Simulation summary

Compound; Symmetry; Case; Method; Remark; Net spin moment of the cell [μB]; Largest spin moment on one atom [μB]
hexagonal KScO₂; P6₃/mmc, no. 194; N_O defect, 1/16 substitution; DFT-PBEsol; -; 1; 0.631
tetragonal MgCr₂Te₄; I4₁/amd, no. 141; Zn_Cr defect, 1/8 substitution; vdW-DF2; doubtful: the moment doesn't fit the electron count, so bands are partly filled on this k-mesh; 20.45; 2.933